Simulation summary

With DFT (r2SCAN), we obtain for hexagonal YAlSi [P-62m] a density of states within about 0.2 eV of the Fermi level of 0.301 states/eV per atom. Calculations on orthorhombic BaSr3Co2Pd2N2 [Fmmm] (ε_biax = +1% in the (010) plane, all other strains zero) with hybrid DFT (HSE06) yield a density of states within about 0.2 eV of the Fermi level of 0.313 states/eV per atom, an energy relative to the unstrained cell of 2.724 meV/atom and a mean in-plane stress, positive in tension of 2.053 GPa. Calculations on orthorhombic MnPd [Cmmm] with hybrid DFT (HSE06) (remark: not the ground state; doubtful: it relaxed to a cell whose proportions differ from the given one's by over 8%) yield a density of states within about 0.2 eV of the Fermi level of 0.317 states/eV per atom, a spin polarisation near the Fermi level of -24.95 % and a largest spin moment on one atom of 4.448 μB. As measured, MnPd (CuAuI type, P4/mmm) has an ordered moment of 4.4 μB (for Mn, 298 K, neutron diffraction). With HSEsol, we obtain for trigonal HfZrRuN3 [P3m1] a density of states within about 0.2 eV of the Fermi level of 0.278 states/eV per atom. Calculations on tetragonal Ti2CrH2 [I4/mmm] with r2SCAN+rVV10 yield a density of states within about 0.2 eV of the Fermi level of 0.604 states/eV per atom. With SCAN, we obtain for TaNi [P4/nmm] a density of states within about 0.2 eV of the Fermi level of 0.518 states/eV per atom and a mean Fermi velocity of 4.744 10⁵ m/s. Calculations on tetragonal AgGaAl5 [P4/mmm] with rev-vdW-DF2 (remark: doubtful) yield a density of states within about 0.2 eV of the Fermi level of 0.379 states/eV per atom. With DFT (r2SCAN), we obtain for orthorhombic Zr4CN3 [Pmmm] a density of states within about 0.2 eV of the Fermi level of 0.310 states/eV per atom. Calculations on rhombohedral BaCuZnGa [R3m] with TM yield a density of states within about 0.2 eV of the Fermi level of 0.622 states/eV per atom and a mean Fermi velocity of 4.403 10⁵ m/s. Calculations on MoRu [Pmma] with DFT-PBEsol yield a density of states within about 0.2 eV of the Fermi level of 1.232 states/eV per atom, a shear modulus (Hill average) of 105.5 GPa, a Young's modulus (Hill average) of 283.8 GPa, a Poisson's ratio (Hill average) of 0.344, a longitudinal speed of sound in a polycrystal of 6.243 km/s and a transverse speed of sound in a polycrystal of 3.042 km/s. With DFT-PBEsol, we obtain for orthorhombic VW [Cmmm] a density of states within about 0.2 eV of the Fermi level of 0.896 states/eV per atom, a mean Fermi velocity of 5.036 10⁵ m/s, a Drude plasma energy (mean over directions) of 7.323 eV and a resistivity times mean free path, ρλ (mean over directions) of 5.839 10⁻¹⁶ Ω m². Calculations on rhombohedral La4Hg3Ga [R-3m] with vdW-DF3-opt2 yield a density of states within about 0.2 eV of the Fermi level of 1.389 states/eV per atom. With DFT (LDA), we obtain for tetragonal Bi2GeS [I-42d] (remark: doubtful: it relaxed to a cell whose proportions differ from the given one's by over 8%) a density of states within about 0.2 eV of the Fermi level of 0.498 states/eV per atom. Calculations on rhombohedral Ti2Ru3Ni [R-3m] with DFT (r2SCAN) yield a density of states within about 0.2 eV of the Fermi level of 1.147 states/eV per atom, a Drude plasma energy (mean over directions) of 3.354 eV, a Drude plasma energy (in the basal plane) of 3.470 eV, a Drude plasma energy (along c) of 3.108 eV, a resistivity times mean free path, ρλ (mean over directions) of 9.882 10⁻¹⁶ Ω m² and a resistivity times mean free path, ρλ (in the basal plane) of 9.441 10⁻¹⁶ Ω m². With DFT-PBEsol, we obtain for MgZr2Ir3 [P4/mmm] a density of states within about 0.2 eV of the Fermi level of 0.501 states/eV per atom, a Drude plasma energy (mean over directions) of 4.917 eV, a Drude plasma energy (in the basal plane) of 5.828 eV, a Drude plasma energy (along c) of 2.143 eV, a resistivity times mean free path, ρλ (mean over directions) of 12.06 10⁻¹⁶ Ω m² and a resistivity times mean free path, ρλ (in the basal plane) of 8.634 10⁻¹⁶ Ω m². Calculations on cubic Li3Tl [Fm-3m] (+0.5% biaxial strain parallel to (111)) with SCAN yield a density of states within about 0.2 eV of the Fermi level of 0.363 states/eV per atom, a mean Fermi velocity of 9.014 10⁵ m/s, an energy relative to the unstrained cell of 0.130 meV/atom and a mean in-plane stress, positive in tension of 0.332 GPa. Calculations on TaCu2In [Fm-3m] (+3% biaxial strain in the (110) plane) with DFT (r2SCAN) yield a density of states within about 0.2 eV of the Fermi level of 0.450 states/eV per atom, a mean Fermi velocity of 3.732 10⁵ m/s, an energy relative to the unstrained cell of 18.18 meV/atom and a mean in-plane stress, positive in tension of 6.163 GPa. With DFT (LDA), we obtain for cubic MgNi2Al [Fm-3m] a density of states within about 0.2 eV of the Fermi level of 0.527 states/eV per atom, a mean Fermi velocity of 5.965 10⁵ m/s, a shear modulus (Hill average) of 60.92 GPa, a Young's modulus (Hill average) of 160.5 GPa, an elastic constant C11 of 182.8 GPa and an elastic constant C12 of 128.3 GPa. Calculations on cubic ScCu5 [F-43m] with WC yield a density of states within about 0.2 eV of the Fermi level of 0.605 states/eV per atom. Calculations on hexagonal MgRhZn [P-62m] with BLYP yield a density of states within about 0.2 eV of the Fermi level of 0.358 states/eV per atom. With DFT (r2SCAN), we obtain for Lu4SnN2S [P-6m2] a density of states within about 0.2 eV of the Fermi level of 0.273 states/eV per atom. With DFT (r2SCAN), we obtain for hexagonal Ta4ZnAlN2 [P-6m2] a density of states within about 0.2 eV of the Fermi level of 0.383 states/eV per atom. With DFT (r2SCAN), we obtain for tetragonal WMo2Pt [P4/mmm] a density of states within about 0.2 eV of the Fermi level of 0.749 states/eV per atom and a mean Fermi velocity of 6.275 10⁵ m/s. Calculations on rhombohedral Ir4Cu3 [R3] with PBEsol+SOC yield a density of states within about 0.2 eV of the Fermi level of 0.945 states/eV per atom.